The initial uptake of MoCl5 after the inhibitor N,N-dimethylaniline (100 Pa; a full layer wherever it stays) on bare Mo(110) versus amorphous Si3N4 with 4.3 NH2 and 4.3 NH per nm² (precursor at 10 Pa) was studied in transition-state theory on rev-vdW-DF2//r2SCAN+rVV10 (no better than guessing on published processes) (remark: this method missed its lab check on sticking probabilities; first steps on ideal surfaces, not a film's selectivity; one patch of a glass that a learned potential made; the slab has a lower form; this approach missed its lab check on selectivity; uptake on Mo(110) may be too high; uptake on Si3N4 may be too high), where its log10 of the uptake rate on Mo(110) over that on Si3N4 (250 °C) equals 0.0.